DFT results

[r2SCAN+rVV10] Si(110) surface with all other surface sites capped by H, reaction H2S(g) → SH* + H* (dissociative adsorption) at two bonded surface atoms (bare Si and bare Si), A = 1.25 nm² per surface cell: r(S-Si), bond formed, in the product geometry = 2.16 Å, r(H-Si), bond formed, in the product geometry = 1.50 Å